| Crystal | Symmetry | System | Theory | Remark | Result |
|---|---|---|---|---|---|
| HfZrNbN2 | R3m | - | LDA | doubtful: it includes the strain energy of another functional's geometry | energy of formation -1.66 eV per atom |
| LaScAl2 | Fm-3m | Y_Sc defect, 1 in 8 | r²SCAN | - | density of states within about 0.4 eV of the Fermi level 0.448 states/eV per atom |
| InTaO3 | C2/m | - | PBEsol | - | shortest distance between two atoms 1.859 Å |
| Sc3Se2S | Immm | (001) surface, 11.4 Å film | PBEsol | - | work function 3.26 eV |
| FeAuZn | P4/nmm | (101) facet, 11.3 Å film | r2SCAN+rVV10 | - | net moment 0.93 μB per atom |
| ordered SrSi0.25Ge0.75 | Pmm2 | Ga_Ge defect (site 1 of 3), 1 in 12 | r²SCAN | - | density of states within about 0.4 eV of the Fermi level 0.309 states/eV per atom |
| ErPd2In | Fm-3m | - | HSE06 | - | density of states within about 0.2 eV of the Fermi level 0.400 states/eV per atom; spin polarisation near the Fermi level -0.83 %; largest spin moment on one atom 3.035 μB |
| YVGe | P4/nmm | (100) surface, 5.8 Å film | LDA | - | density of states within about 0.2 eV of the Fermi level 1.362 states/eV per atom; largest spin moment on one atom 0.000 μB |